DFT results

We ran r2SCAN+rVV10 on Ir7 Ti1 (Fm-3m) and found that its calculated band gap is 0.0 eV.
When NiCuIn (Imma) (on the lattice of NiAuIn) is calculated with TM, the net moment is 0.0 μB per atom.
We ran DD-r2SCANH on dehydroxylated pyrophyllite (Al₂Si₄O₁₁) (P-1) and found that its calculated band gap is 8.6 eV.
We ran BEEF-vdW on Au1 Hf1 Mo1 Zr1 (F-43m) and found that its elastic Debye temperature is 257.9 K.